DFT results

- SrMgCu2 (space group P63/mmc), neutral Sr vacancy, 32-atom cell, from the pure elements: DFT (PBEsol) formation energy 2.68 eV
- Sb12Se2Te21 (space group R3), middle pair: DFT-LDA (remark: doubtful: it includes the strain energy of another functional's geometry) interaction energy of the pair (negative for attraction) -0.339 eV
- USi (space group Pnma): r2SCAN meta-GGA computed band gap 0.00 eV
- In4P3As (space group Pmm2), S incorporated on the As sublattice, 1 in 4: MACE-MPA-0 (machine-learned potential) substitution energy -0.30 eV